Within scalar-relativistic ωB97M-V, a two-atom system of uncharged K and Bi in free space (lowest electronic state found, relative to the separate atoms) (remark: not checked against measurements) is found to have an interaction potential at an internuclear distance of 0.7 Å of 752.7 eV, an interaction potential at an internuclear distance of 0.8 Å of 465.2 eV, an interaction potential at an internuclear distance of 0.9 Å of 300.8 eV and an interaction potential at an internuclear distance of 1 Å of 200.6 eV. Within rev-vdW-DF2, bond scission in CH2CC* to give CH2C* and a carbon adatom on the Ru/Si-terminated (110) facet of RuSi in its CsCl-type phase (remark: not checked against measurements) is found to have a ΔE_rxn (species adsorbed separately) of 0.08 eV. Within r²SCAN, a vacancy of Si next to interstitial H in diamond cubic Si (Fd-3m) (charge 0, Cs symmetry, local vibrational mode: the highest of 3, mainly a stretch of Si-H) is found to have an anharmonic fundamental wavenumber without mode coupling of 2068 cm-1, an anharmonic v = 0 → 2 transition wavenumber of 4039 cm-1, an anharmonically corrected fundamental band position after H-to-D exchange of 1505 cm-1, a ν(H)/ν(D) (anharmonic) of 1.374 and a percentage change in wavenumber from harmonic to anharmonic of -4.3 %. An Al atom (bonded to 3 Cl, and to 2 O of the surface) of intact adsorbed AlCl3 on hydroxylated monoclinic HfO2(-111), with 2.3 terminal OH and 2.3 bridging OH per nm² (coverage 0.76 per nm²) was studied in HSE06 ΔSCF on r²SCAN+rVV10 geometries (remark: not checked against measurements), where its ΔEB(Al 2p3/2) relative to Al bound to 3 Cl in AlCl3(g) equals -3.06 eV. the gas-phase ligand exchange NbF5 + Al(CH3)3 → Nb(CH3)F4 + Al(CH3)2F was studied in PBE0-D3(BJ)//ωB97X-D3(BJ) (remark: not checked against measurements), where its ΔHTS (298 K, singlet, step 2 of 2, vs. separated reactants) equals -72.3 kJ/mol. Within HSE06 ΔSCF on r²SCAN+rVV10 geometries, a surface O atom (bonded to 3 Cu; level with the surface's top heavy atom; one of 4 alike) of bare (111) face of Cu2O (remark: its lab check passed, but had no case like this; another termination may be more stable; the surface is metastable, as it has a lower form) is found to have an O 1s binding energy (referenced to the vacuum level, calibrated to one measured line) of 534.98 eV and an O 1s binding energy shift relative to the substrate peak of -0.69 eV. a single oxygen vacancy near the interface between (100)-oriented orthorhombic Hf0.5Zr0.5O2 and the amorphous SiO2 beneath it (5.7 Å into the orthorhombic Hf0.5Zr0.5O2 from interface 2, at a site bonded to 2 Hf + 1 Zr) was studied in HSE (remark: one site in one model; this method missed its lab check), where its one third of the trace of the 91Zr hyperfine tensor A, atom with the most spin, charge state -1 equals 26.8 MHz. Within rev-vdW-DF2, MoO(OH)Cl2(ads) → MoO2Cl2(ads) + H(ads) on Si-terminated Mo5Si3(110) (remark: a lower path, on which other bonds change too, may exist; the barrier may be far too high, as the path may not begin at the reactant's lowest pose) is found to have an O–H distance in the transition state, breaking bond of 1.34 angstrom, a ν‡ (magnitude of the imaginary frequency, fixed slab) of 1368 cm-1, a net Bader charge of the adsorbate at the transition state of -2.41 e and a ΔE_ZPE‡ for the forward reaction of -0.19 eV. Within r²SCAN on r²SCAN+rVV10 geometries, the reaction Si-O + H2O → Si-OH + H-O of one molecule with one Si-O bond in non-crystalline MgSiO3 (at one 1.71 Å bond picked for a low product, with the attacked Si bonded to 4 O, and the leaving O to 2 Si and 1 Mg at angles of 112° and 112° to the bond) (remark: not checked against measurements; a learned potential made the glass; other bonds change too; the search is unsure in glasses with a metal; counted from a lower form of the glass) is found to have an energy of the pre-reaction complex relative to the gas-phase molecule and the bare glass of -0.30 eV. the gas-phase reaction Co(dmae)3 → Co(dmae)2 + dmae (dmae: 2-dimethylaminoethoxo) was studied in a collision-limit estimate on ωB97M(2)//PBE0-D3(BJ) (remark: not checked against measurements; a ground state's spin is unsure), where its common logarithm of an upper bound on the high-pressure-limit rate constant in s⁻¹ at 200 °C equals 2.8, its common logarithm of an upper bound on the high-pressure-limit rate constant in s⁻¹ at 300 °C equals 5.9 and its common logarithm of an upper bound on the high-pressure-limit rate constant in s⁻¹ at 400 °C equals 8.1. Within r²SCAN+rVV10//rev-vdW-DF2, the reaction MoCp(CO)2(NO)(g) + 3 NH3(g) → Mo(s) + 4 HCN(g) + 3 CO(g) + 5 H2(g) (remark: this method missed its lab check, putting depositions too far uphill) is found to have a reaction energy (electronic) of 10.12 eV, a free energy of reaction, ΔGr, at 200 °C and a partial pressure of 1 bar for each gas of 3.35 eV, a free energy of reaction, ΔGr, at 300 °C and a partial pressure of 1 bar for each gas of 2.23 eV and a free energy of reaction, ΔGr, at 400 °C and a partial pressure of 1 bar for each gas of 1.10 eV. Within r²SCAN ΔSCF on r²SCAN+rVV10 geometries, a C atom (in C2H5O; bonded to 3 H and C) of reacted EtOH (split into C2H5O (on Si) and H (on N)) on bare (0001) β-Si3N4 (coverage 0.67 per nm²) (remark: its lab check passed, but had no case like this; the surface is metastable, as it has a lower form; other products may be lower) is found to have a C 1s binding energy (referenced to the vacuum level of the adsorbate-free surface, calibrated to one measured line) of 289.96 eV. Ti(NH)F adsorbed on N/Ti-terminated TiN(100) was studied in optB88-vdW//rev-vdW-DF2 (remark: the same calculation in rev-vdW-DF2 missed its lab check), where its formation energy taking Ti(s), HF(g), NH3(g) and H2(g) as the reference states equals -2.65 eV. Within HSE06 on r²SCAN geometries, an O atom (bonded to 3 In and 1 Ga; 3.10 Å from the defect) at an O vacancy holding two H (charge +2; as one H on metal and a hydroxyl; the missing O was bonded to 3 In and 1 Zn; nearest metals In at 2.0 Å, In at 2.3 Å, In at 2.4 Å, Zn at 2.4 Å and Zn at 3.0 Å) in amorphous InGaZnO4 (a-InGaZnO4) (remark: such values missed their lab check; a learned potential made the glass) is found to have a C_Q (e²qQ/h) of ¹⁷O of -1.97 MHz. P_O in B1 magnesium oxide (charge 0, spin 1/2, about D3d symmetry, nucleus: O with 6 Mg at 2.06 to 2.15 Å, 3.08 Å from the atom with the most spin, mean of 6 alike) was studied in r²SCAN on HSE06 geometries (remark: in a test radical the isotropic part was over 25% off the all-electron value), where its ¹⁷O isotropic hyperfine coupling constant equals 2.70 MHz and its ¹⁷O axial hyperfine parameter b with A∥ = a + 2b equals -0.08 MHz. gas-phase Se(SH)2 fragmentation yielding Se(SH) and SH was studied in r²SCAN-D4//ωB97X-D3(BJ) (remark: not checked against measurements), where its BDE at 0 K equals 2.11 eV. Within PBEsol ΔSCF on r²SCAN+rVV10 geometries, a C atom (in CH3O; bonded to 3 H and O) of reacted MeOH (split into CH3O (on Ga) and H (on N)) on bare (10-10) face of GaN (coverage 1.01 per nm²) (remark: not checked against measurements; other products may be lower) is found to have a BE(C 1s) − BE(1s of C bonded to 3 H and O in gaseous MeOH) of -2.25 eV. Within r²SCAN, V_O in alpha-quartz silica (No. 154) (net spin 1 μB at charge +1 and 0 μB at charge 0, in a metastable form at charge +1) (remark: one charge is never the lowest (negative U); from an extrapolated curve; such values missed their lab check) is found to have a relaxation energy in charge state +1, from the equilibrium geometry of charge state 0 of 1.44 eV and a Huang–Rhys factor in charge state +1, starting from the geometry of charge state 0 of 35. Within ωB97M-V//ωB97X-D3(BJ), gaseous GaMe(NMe2) (name: (dimethylamido)(methyl)gallium) (remark: not checked against measurements) is found to have a vertical ionization energy of 7.30 eV, an adiabatic ionization energy (AIE) of 6.08 eV, an EA_vert of 0.80 eV, an adiabatic electron affinity Eea of 1.29 eV and a vertical electron detachment energy of the anion of 1.61 eV. The reaction O-H* + Mo(PhEt)2 → O-Mo(PhEt)(PhEt·H)* (Mo(PhEt)2 = bis(ethylbenzene)molybdenum) at a full inhibitor layer of acetic acid (bound by AcOH + OH* → C2H3O2* + H2O; 5.4 per nm²) on a-Al2O3 (7.2 OH/nm²) (1.11 nm² cell, gas at 10 Pa) was studied in transition-state theory on r²SCAN+rVV10 (remark: not checked against measurements; an unconfirmed saddle; one patch of a glass that a learned potential made; the reference layer relaxed to a lower form; the slab has a lower form; with estimated vibrations), where its log10 of the forward prefactor in s⁻¹ at 250 °C, with the adsorbed state as the initial state equals 12.2 and its log10(k/s⁻¹) from the adsorbed state at 250 °C equals -33.3. the gas-phase dissociative ionization e⁻ + NbOF3 → NbOF2⁺ + F + 2 e⁻ was studied in B2GP-PLYP-D3(BJ)//ωB97X-D3(BJ) (remark: not checked against measurements), where its thermodynamic threshold energy at 0 K equals 14.96 eV. A Zn atom (with a share of the trapped electrons; neighbours O at 1.99, 2.05, 2.15 and 2.20 Å; nearest metal Ga at 2.40 Å; 3.17 Å from the defect) at an O vacancy holding one H (charge -1; as H on metal; the missing O was bonded to 3 Ga; nearest metals Ga at 1.8 Å, Ga at 2.2 Å, Ga at 2.4 Å, Ga at 2.8 Å and Zn at 3.2 Å) in amorphous mixed oxide of indium, gallium and zinc in the atomic proportions 1:4:1 was studied in r²SCAN (remark: such values missed their lab check; a learned potential made the glass; it may ionize in a larger cell; metals trap two of the electrons, and in HSE06 such forms are almost never as stable as charge +1), where its QCC C_Q for Zn-67 equals 12.1 MHz and its quadrupole asymmetry parameter η equals 0.34. SiH2OH* dissociation into SiH2* and OH* on Ru(0001) was studied in optB88-vdW//rev-vdW-DF2 (remark: the same calculation in rev-vdW-DF2 missed its lab check; a bond is so stretched that an adsorbate may be little more than its pieces; the barrier may be far too high, as the path may not begin at the reactant's lowest pose), where its activation energy from the adsorbed reactant equals 1.06 eV. the gas-phase ion-pair formation e⁻ + VOCl2 → VOCl⁺ + Cl⁻ + e⁻ was studied in PBE0-D3(BJ)//ωB97X-D3(BJ) (remark: not checked against measurements), where its thermodynamic threshold energy at 0 K equals 9.33 eV. an O vacancy near the interface of HfO2/SiO2 on Si(001) (0.9 Å into the amorphous SiO2 from interface 4, the lower (001) face of Si against SiO2, at a site bonded to 2 Si, Fermi level at the VBM of Si, against O2 molecules) was studied in HISS (remark: one site in one model; not checked against measurements), where its formation energy of the +1 charge state equals 6.28 eV and its formation energy of the 0 charge state equals 5.66 eV. intermetallic CaPt5 (No. 191) ((10-11) top surface, current in that plane and perpendicular to [-12-10], single crystal with fully diffuse surfaces) was studied in r²SCAN + a Boltzmann size-effect model (remark: not checked against measurements; its bulk resistivity comes from a calculation that missed its lab check), where its thin-film resistivity at 295 K and 5 nm thickness equals 34.4 μΩ-cm, its thin-film resistivity at 295 K and 10 nm thickness equals 25.6 μΩ-cm and its thin-film resistivity at 295 K and 20 nm thickness equals 21.1 μΩ-cm. Within r²SCAN, the Al_Y–Si_Y pair in cubic yttria (No. 206) (charge -1, C1 symmetry, local vibrational mode: the 2nd highest of 5 found about its light atoms) (remark: its lab check passed, but had no case like this; the structure may be metastable in r2SCAN) is found to have a change in harmonic wavenumber when the defect's silicon-28 atom is replaced by silicon-30 of -2.4 cm-1. SiH2SiH2* → 2 SiH2* on Si-terminated NbSi2(10-12) was studied in harmonic transition-state theory on r²SCAN+rVV10//rev-vdW-DF2 (remark: the same calculation in rev-vdW-DF2 missed its lab check on barriers; an adsorbate has partly split), where its log10(kf/s⁻¹) at 200 °C equals 9.2, its log10(kf/s⁻¹) at 300 °C equals 9.8 and its log10(kf/s⁻¹) at 400 °C equals 10.1. the reaction CH2NH2* → CH2* + NH2* on Si/Ti-terminated C54-TiSi2(131) (axes a < b < c) was studied in RPBE//rev-vdW-DF2 (remark: not checked against measurements), where its ΔE_rxn (species adsorbed separately) equals -0.60 eV. the reaction 1/2 [RhCl(CO)2]2(g) + 1/2 H2(g) → Rh(s) + 2 CO(g) + HCl(g) was studied in RPBE//rev-vdW-DF2 (remark: this method missed its lab check, putting depositions too far uphill), where its reaction energy (electronic) equals 1.67 eV, its free energy of reaction, ΔGr, at 200 °C and a partial pressure of 1 bar for each gas equals 0.20 eV, its free energy of reaction, ΔGr, at 300 °C and a partial pressure of 1 bar for each gas equals -0.08 eV and its free energy of reaction, ΔGr, at 400 °C and a partial pressure of 1 bar for each gas equals -0.36 eV. A free-standing [110] nanowire (d = 0.55 nm) of cobalt monosilicide (No. 198) (14 atoms per repeat, as Co7Si7) was studied in r²SCAN, where its bond deficit of the ideal cut normalised to the bulk bond count (r_cut = 2.75 Å) equals 43 % and its proportion of under-coordinated atoms in the unrelaxed, as-cut geometry equals 100 %. the gas-phase dissociation GeH2(OMe) → GeH2 + OCH3 was studied in PBE0-D3(BJ)//ωB97X-D3(BJ) (remark: not checked against measurements), where its BDE at 0 K equals 2.57 eV.